Calculated properties

hexagonal scandium antimonide [P63/mmc, No. 194], neutral interstitial Ar atom, 32-atom supercell | r2SCAN+SOC | density of states within about 0.4 eV of the Fermi level 0.205 states/eV per atom
L21 FeCo2Ge | DFT-r2SCAN | density of states within about 0.4 eV of the Fermi level 0.323 states/eV per atom | spin polarisation near the Fermi level -10.25 % | largest spin moment on one atom 3.090 μB
tetragonal MgY4Ga3 [P4/mmm, No. 123], Ag replacing Mg, 1 of 4 replaced | r2SCAN+SOC | density of states within about 0.4 eV of the Fermi level 0.521 states/eV per atom
Mn2FeSn3 [Cmmm], Cd substituting for Sn (site 1 of 2), 1 in 18 | DFT (LDA) | density of states within about 0.4 eV of the Fermi level 0.708 states/eV per atom | spin polarisation near the Fermi level -30.34 % | net spin moment of the cell 38.69 μB | largest spin moment on one atom 2.555 μB
trigonal Ba3Fe2InO9 [P-3m1, No. 164], Zn replacing Fe, 1 of 4 replaced | DFT-r2SCAN (remark: doubtful) | density of states within about 0.4 eV of the Fermi level 0.306 states/eV per atom | spin polarisation near the Fermi level -36.32 % | net spin moment of the cell 10.8 μB
tetragonal LaZr2Ga2 [I4/mmm, No. 139], neutral La self-interstitial, 25-atom supercell | r2SCAN+SOC | density of states within about 0.4 eV of the Fermi level 0.872 states/eV per atom
L12 TiPt3 [Pm-3m], Ce substituting for Ti, 1 in 8 | DFT-HSE06 | density of states within about 0.4 eV of the Fermi level 0.434 states/eV per atom
CuInTe2 [R3m], neutral Te-on-In antisite, 28-atom cell | DFT-HSE06 | density of states within about 0.4 eV of the Fermi level 0.217 states/eV per atom
CoNi3B4 [Cm] | DFT-PBEsol | density of states within about 0.4 eV of the Fermi level 0.384 states/eV per atom | energy of mixing from NiB and CoB in the Cmcm structure -2.185 meV/atom
trigonal Fe3Co3Ni4 [P3m1, No. 156], Ru replacing Fe (site 3 of 3), 16.7% Ru doping | DFT-r2SCAN | density of states within about 0.4 eV of the Fermi level 0.863 states/eV per atom | spin polarisation near the Fermi level -57.11 % | net spin moment of the cell 29.76 μB | largest spin moment on one atom 2.873 μB
tetragonal Ti2IrRhNi2Al2 [P-4m2, No. 115], neutral vacant Al site, 32-atom supercell | HISS | density of states within about 0.4 eV of the Fermi level 0.492 states/eV per atom
cubic V2MoMn [Fm-3m, No. 225], Fe replacing Mn, 1 of 8 replaced | HISS | density of states within about 0.4 eV of the Fermi level 0.510 states/eV per atom
tetragonal Ca2Mg5As3N2 [I4/mmm, No. 139] | r2SCAN+rVV10 | density of states within about 0.4 eV of the Fermi level 0.474 states/eV per atom
hexagonal TaWIr6 [P-6m2, No. 187], neutral vacant Ir site (site 1 of 2), 24-atom supercell | r2SCAN+SOC | density of states within about 0.4 eV of the Fermi level 0.458 states/eV per atom
hexagonal Hf4SnC2Se [P-6m2, No. 187], Cl replacing Se, 1 of 4 replaced | DFT-r2SCAN | density of states within about 0.4 eV of the Fermi level 0.288 states/eV per atom
orthorhombic Cu3Ni3Sb2 [Fmmm, No. 69] | DFT-PBEsol | density of states within about 0.4 eV of the Fermi level 0.606 states/eV per atom